Calculated properties

Crystal  Symmetry  Method  Permittivity at 633 nm (ε1)  Permittivity at 633 nm (ε2)
Sn3AgBa  I4mm, tetragonal  r2SCAN  -0.18  21
FeSc3C4  Immm, orthorhombic  r2SCAN  4.1  16
Ir2Mg3Sr4  C2/m, monoclinic  r2SCAN  -4.7  10
MoZrB3  Cmcm, orthorhombic  r2SCAN  -1.4  26
RhTa2S6  C2/m, monoclinic  r²SCAN+rVV10  10  5.6
InAgMg2  P4/mmm, tetragonal  r2SCAN  -26  18
Mg3AgIn4  C2/m  r2SCAN  -31  19
Rh2Sr3  Cmmm, orthorhombic  r2SCAN  1.0  16
ZnPd5Sb  P4/mmm, tetragonal  r2SCAN  -8.1  26
Sc6Sb5Se  C2/m, monoclinic  r2SCAN  9.0  14
AlIn2Ti3  P4/mmm, tetragonal  r2SCAN  2.2  18
In2Au2Sc  Pmmn, orthorhombic  r2SCAN  -4.6  32
Ru3Rh2Pt  C2/m  r2SCAN  -35  38
Zn5Ni4La2  Fmmm, orthorhombic  r2SCAN  -3.1  15
Zn3Pd2Sr  P6/mmm, hexagonal  r2SCAN  -13  10
Cu3YLa  Cmcm, orthorhombic  r2SCAN  -11  9.5
La2SiBC  P21/m  r2SCAN  3.6  11
NiLa2S  Cmcm, orthorhombic  r2SCAN  -4.2  12
ScPrSi  I4/mmm, tetragonal  r2SCAN  2.9  18
RuCuO4  I41/a, tetragonal  r²SCAN+U+rVV10  8.7  11
GaNi2LaGe  P4/nmm, tetragonal  r2SCAN  -4.6  14
SnRh6Tc  P4/mmm, tetragonal  r2SCAN  -22  46
AlCr2B6  P6/mmm, hexagonal  r2SCAN  5.4  18
CuRh2Y5  I4/mcm, tetragonal  r2SCAN  -2.4  18
RuLiO4  Cmcm, orthorhombic  r2SCAN  6.4  0.14
ZnPtIrZr  I-4m2, tetragonal  r2SCAN  14  21
Y3GeO2  Immm, orthorhombic  r2SCAN  1.8  5.7
VTa3C2As2  P3m1, trigonal  r2SCAN  0.63  23
Ba2PdPt4As3  P-4m2  r2SCAN  1.3  11
AuTaTi2C  P4/mmm, tetragonal  r2SCAN  15  22
ZnAg2Mg4  R-3m, rhombohedral  r2SCAN  -19  28
RhCoLa2N  P4/mmm, tetragonal  r2SCAN  0.35  22